Computed values

compound	symmetry	system	method	remark	mean electron mass [m_e]	expt.
germanium diiodide	R-3m	sheet, 3-layer	rVV10	-	0.22	-
ordered ZnGeP1.5As0.5	C2	-	PBEsol+D3(BJ)	-	0.23	-
francium sodium indium fluoride Fr2NaInF6	Fm-3m	-	PBEsol	-	0.45	-
Mg5STe4	Imm2	-	PBEsol	-	0.20	-
rubidium copper gold chloride Rb2CuAuCl6	I4/mmm	-	r²SCAN	-	0.21	-
YHBrI	P-3m1	sheet, 2-layer	HSE06+D3	-	1.26	-
nickel tantalum oxide NiTaO4	I41md	-	r2SCAN+rVV10	-	3.19	-
GaAg2BS4	C2	-	PBEsol	doubtful: it relaxed to a cell whose proportions differ from the given one's by over 8%	0.19	-
ZnCu2SiTe2Se2	P1	-	PBEsol	doubtful: the gap is so narrow that the bands may be inverted	0.07	-
HgAg2GeS3Se	Cm	-	r²SCAN	-	0.09	-
ordered In0.5Ga0.5S	P63mc	sheet, 3-layer	PBEsol+D3(BJ)	-	0.21	-
CdMg5SSe5	P31m	-	HLE17	-	0.27	-
Mg2C	Fm-3m	-	HSE06	-	0.26	-
LaLuTa2N4O2	Fmm2	-	HSE06	-	0.44	-
ordered LiBa0.5Sr0.5Bi	C2/m	-	PBEsol	doubtful	0.33	-
ordered Hf0.5Zr0.5SSe	Cm	sheet, 1L	r2SCAN+D3(BJ)	doubtful	0.45	-
ZnLiFrPo2	I-4m2	-	PBEsol	-	0.06	-
rubidium potassium titanium chloride RbK2TiCl6	R-3	-	r²SCAN	doubtful	6.12	-
AgCuMg2K2Se4	P-1	-	PBEsol	-	0.35	-
HBiSe2O6	Cc	sheet, 2 layers	LDA	-	1.48	-
mercury sulfide	Pnma	-	LDA	-	0.32	HgS (sphalerite, F-43m): electron mass = 0.045 m_e
silver tungsten selenide Ag2WSe4	I-42m	-	r2SCAN+rVV10	-	1.23	-
ordered InGa0.5Al0.5O3	R-3	-	PBEsol	-	0.23	-
BaN3Br	P21/m	-	LDA	-	0.90	-